Task: estimate the DFT (r2SCAN) result for orthorhombic RhCu₂F₆ in No. 58 (300 K).
Answer: cutoff frequency for 50% of the phonon heat transport in 100 nm grains 52 1/cm and cutoff frequency for 90% of the phonon heat transport in 100 nm grains 132 1/cm

Q: What does r2SCAN+U give for MnSiF6 in R-3 (at 300 K)?
A: The cutoff frequency for 50% of the phonon heat transport in 100 nm grains is 58 1/cm and the cutoff frequency for 90% of the phonon heat transport in 100 nm grains is 263 1/cm.

Task: estimate the DFT (r2SCAN) result for orthorhombic ScAuO₃ in No. 65.
Answer: high-frequency dielectric constant 6.21, ε_ion 10.2, refractive index 2.49, birefringence Δn 0.416, below-bandgap Fresnel reflectance 0.183 and electronic polarisability 9.74 Å³ per formula unit

Task: estimate the HSE06+SOC result for holes in the valence band of tetragonal SnCd₂SiP₄ in No. 82.
Answer: Seebeck coefficient S at T = 900 K and doping concentration 1e+18 cm⁻³ 725 μV K⁻¹, Seebeck coefficient S at T = 900 K and doping concentration 1e+19 cm⁻³ 527 μV K⁻¹, Seebeck coefficient S at T = 900 K and doping concentration 1e+20 cm⁻³ 332 μV K⁻¹ and Seebeck coefficient S at T = 900 K and doping concentration 1e+21 cm⁻³ 154 μV K⁻¹